ordered Rb0.25K0.5Li0.25Pb (space group Cmcm) by r²SCAN → shortest Li–Pb distance 2.95 Å, first-neighbor distance r(Pb–Pb) 3.05 Å, shortest K–Pb distance 3.55 Å, shortest Rb–Pb distance 3.84 Å